DFT results

Formula; System; Functional; Remark; Result
O_i near the a-HfO2/a-In3GaZn2O8 interface; 5.9 Å into the amorphous HfO2 from interface 1, bonded to 2 Hf + 1 O at charge +2, bonded to 3 Hf at charge -2; TASK; "one site in one model; a metastable level in HSE06; the glass itself may hold the carrier; the same calculation in HSE06 missed its lab check"; ε(0/-1) − E_VBM, a-In3GaZn2O8 0.72 eV
V_O with 2 N substituting for 2 adjacent O, near the amorphous Al2O3/amorphous In3GaZn2O8 interface; 0.4 Å into the amorphous In3GaZn2O8 from interface 1; TASK; "one site in one model; includes a wider rearrangement of the stack; the same calculation in HSE06 missed its lab check"; ε(+1/0) − E_VBM, a-In3GaZn2O8 1.05 eV